Calculated properties

| crystal | symmetry | theory | onset of direct absorption at 1 per μm [eV] | calculated onset above band gap [eV] | onset of direct absorption at 10 per μm [eV] | direct absorption at 589 nm [per μm] | efficiency of an ideal solar cell 0.5 μm thick by direct absorption [%] |
|---|---|---|---|---|---|---|---|
| C8H30N4O12P4 | P-1 | r2SCAN+rVV10 shifted to the HSE06 gap | 7.99 | 0.36 | 8.60 | 0.00 | 0.0 |
| K3TlCl4 | I4/mmm | r2SCAN+rVV10 shifted to the HSE06 gap | 4.43 | 0.02 | 4.60 | 0.00 | 0.0 |
| NH4LaCl4 | I4_1/a | r2SCAN shifted to the HSE06 gap | 5.83 | 0.16 | 6.00 | 0.00 | 0.0 |
| C15H9BrMnN3O3 | P-1 | r2SCAN+rVV10 shifted to the HSE06 gap | 3.06 | 0.09 | 3.23 | 0.00 | 3.8 |
| Cs2MgZnF6 | R-3m | r2SCAN shifted to the HSE06 gap | 8.58 | 0.89 | 9.13 | 0.00 | 0.0 |
| FeZr2F11 | Ibam | r2SCAN+U shifted to the HSE06 gap | 5.16 | 0.03 | 5.74 | 0.00 | 0.0 |
| C10H8N2 | P2_1/c | r2SCAN+rVV10 shifted to the HSE06 gap | 4.03 | 0.00 | 4.11 | 0.00 | 0.0 |
| C20H15BrN2OS | P-1 | r2SCAN+rVV10 shifted to the HSE06 gap | 3.51 | 0.02 | 3.79 | 0.00 | 1.2 |